First-principles data

Formula, Space group, System, Functional, Remark, Result
OsCaSrH₆, "F-43m, No. 216", "Co-for-Os substitution, 1 in 4", mBJ, -, net spin magnetic moment per cell 1 μB; maximum site-projected spin moment 0.686 μB
yttrium orthoaluminate, "Pnma, No. 62", "neutral missing Al atom, 40-atom cell", DFT-PBE, -, net spin magnetic moment per cell 3 μB; maximum site-projected spin moment 0.309 μB
cesium manganese iodide, "P6₃/mmc, No. 194", "Sr-for-Cs substitution, 1 in 6", PW91, doubtful, net spin magnetic moment per cell 0.142 μB; maximum site-projected spin moment 4.138 μB
sodium chromite, "C2/m, No. 12", "neutral Cr on the Na site, 32-atom cell", DFT (LDA), "doubtful: the moment doesn't fit the electron count, so bands are partly filled on this k-mesh", net spin magnetic moment per cell 4.773 μB; maximum site-projected spin moment 4.457 μB
In₃PAs₂, "I-4m2, No. 119", "neutral missing As atom, under -1.5% of biaxial strain in the (001) plane, 30-atom cell", DFT-PBEsol, doubtful, net spin magnetic moment per cell 0.306 μB; maximum site-projected spin moment 0.017 μB
SnZrSe₄, "P-3m1, No. 164", "Ga-for-Sn substitution, 1 in 4", PBE+D3(BJ), "doubtful: the moment doesn't fit the electron count, so bands are partly filled on this k-mesh", net spin magnetic moment per cell 0.622 μB; maximum site-projected spin moment 0.045 μB
alpha-lithium iodate, -, "Ti-for-I substitution, 1 in 6", DFT-PBE, -, net spin magnetic moment per cell 1 μB; maximum site-projected spin moment 0.238 μB
GeSiO₄, "P2₁, No. 4", "B-for-Si substitution, 1 in 4", DFT-PBEsol, -, net spin magnetic moment per cell 1 μB; maximum site-projected spin moment 0.189 μB
Ta3VO10, P-4, "neutral Ta vacancy (6-fold site), 28-atom cell", DFT-PBEsol, "doubtful: the moment doesn't fit the electron count, so bands are partly filled on this k-mesh", net spin magnetic moment per cell 4.894 μB; maximum site-projected spin moment 1.352 μB
GaAl3N4, P3m1, "C substituting for N (site 4 of 4), under +3% of biaxial strain in the (0001) plane, 6.25% C", r²SCAN+D3(BJ), doubtful, net spin magnetic moment per cell 1 μB; maximum site-projected spin moment 0.316 μB
Ga2Al2NP3, C2, "Si substituting for N, 1 in 4", DFT-PBE, doubtful, net spin magnetic moment per cell 0.110 μB; maximum site-projected spin moment 0.018 μB
CoNbTe₂, -, "Mg-for-Co substitution in a sheet, 1 in 8", DFT-PBEsol, "doubtful: the moment doesn't fit the electron count, so bands are partly filled on this k-mesh", net spin magnetic moment per cell 0.850 μB; maximum site-projected spin moment 0.504 μB
ZnCdMg₂O₄, "P3m1, No. 156", "neutral missing Zn atom, 32-atom cell", DFT-r2SCAN, -, net spin magnetic moment per cell 2 μB; maximum site-projected spin moment 0.471 μB
CrCaF₄, "I4/mcm, No. 140", "neutral missing Cr atom, 24-atom cell", BLYP, -, net spin magnetic moment per cell 10 μB; maximum site-projected spin moment 2.962 μB
Mg2ZnO3, P-3m1, "Au substituting for Zn, 1 in 4", DFT-PBE, -, net spin magnetic moment per cell 1 μB; maximum site-projected spin moment 0.504 μB
alpha-cristobalite silica, -, "neutral Cu interstitial, 24-atom cell", revPBE, -, net spin magnetic moment per cell 0.969 μB; maximum site-projected spin moment 0.480 μB
LiMgAs, F-43m, "neutral Mg-on-Li antisite, 48-atom cell", DFT-r2SCAN, "doubtful: the moment doesn't fit the electron count, so bands are partly filled on this k-mesh", net spin magnetic moment per cell 0.776 μB; maximum site-projected spin moment 0.004 μB
CoFeF₄, "Cmmm, No. 65", "neutral missing Co atom, 24-atom cell", DFT-PBE, "doubtful: the moment doesn't fit the electron count, so bands are partly filled on this k-mesh", net spin magnetic moment per cell 8.876 μB; maximum site-projected spin moment 3.876 μB
K4SnTe4, P-43m, "As substituting for Te, 12.5% As", DFT-PBEsol, -, net spin magnetic moment per cell 1 μB; maximum site-projected spin moment 0.335 μB
TiNa₄P₂O₉, "Cmme, No. 67", "Mg-for-Na substitution (site 1 of 3), 1 in 8", DFT-r2SCAN, -, net spin magnetic moment per cell 1 μB; maximum site-projected spin moment 0.432 μB
MoWS₂Se₂, "Pm, No. 6", "Sb-for-Mo substitution (site 2 of 2), 1 in 4", HSE03, doubtful, net spin magnetic moment per cell 0.992 μB
YScN2, C2/m, "C substituting for N (next to 3 Sc and 3 Y), 8.33% C", DFT-r2SCAN, "doubtful: the moment doesn't fit the electron count, so bands are partly filled on this k-mesh", net spin magnetic moment per cell 0.630 μB; maximum site-projected spin moment 0.179 μB
ZnN₂O₆, "Pa-3, No. 205", "In-for-Zn substitution, 1 in 4", DFT-PBEsol, -, net spin magnetic moment per cell 1 μB; maximum site-projected spin moment 0.067 μB
TiGeO4, I41/a, "neutral Ge vacancy, 24-atom cell", DFT-PBEsol, -, net spin magnetic moment per cell 3.999 μB; maximum site-projected spin moment 0.579 μB